DFT results

1. Si(100)-(2×1), with one H on each dimer atom, band of the Hf-O stretch of O bonded to C and Hf (mixed with the O-C stretch of CH3 bonded to O; 2 modes per cell) at the reacting site after the step Si-H* + Hf(OMe)4 → Si-Hf(OMe)3* + MeOH, 1.2 nm² cell: r2SCAN+rVV10 (remark: the product may have lower forms) intensity-weighted average harmonic wavenumber 503 1/cm, harmonic freq. (deuterated, H → D) 474 1/cm
2. α-cristobalite SiO2(101) with 4.9 single silanols per nm², band of the O-H stretch of hydrogen-bonded OH bonded to Si (one mode per cell) at the reacting site before the step Zn-O-H* + HfCl4 → Zn-O-HfCl3* + HCl (earlier: ZnMe2 binds at O-H and loses Me as CH4, then H2O replaces the grafted group's Me with OH, releasing CH4), 1.6 nm² cell: rev-vdW-DF2 (remark: such values missed their lab check in r2SCAN+rVV10) vibrational frequency in the harmonic approximation 2907 1/cm
3. hydroxylated (1̄11)-oriented monoclinic HfO₂ surface with 2.3 × 10¹⁴ terminal and 2.3 × 10¹⁴ bridging OH per cm², band of the bend of OH bonded to two Hf (the 3rd highest in wavenumber of 5 such; 2 modes per cell) at the reacting site before the step O-H* + RuCp2 → O-Ru(C5H5)* + CpH, computational cell 1.3 nm² in area: rev-vdW-DF2 (remark: such values missed their lab check in r2SCAN+rVV10) intensity-weighted average harmonic wavenumber 810 1/cm
4. HfZrO₄ (HZO) (Pc, no. 7), Si replacing Hf complexed with Si replacing Hf (SiHf–SiHf), polar orthorhombic phase, Hf and Zr in alternate (001) planes, charge 0, C1 symmetry, local vibrational mode: the highest of 3 found about its light atoms, mostly of atoms other than the defect's Si and Si: r2SCAN (remark: its lab check passed, but had no case like this; may lie within the host's longitudinal optical band) vibrational frequency in the harmonic approximation 828 1/cm, harmonic vibrational frequency (96-site supercell, single k-point) 833 1/cm, harmonic vibrational frequency ω after ²⁸Si-to-³⁰Si isotopic substitution of the defect's two Si atoms 827 1/cm, harmonic wavenumber after ¹⁶O → ¹⁸O isotopic substitution of one oxygen atom 1.71 Å from the defect's silicon 806 1/cm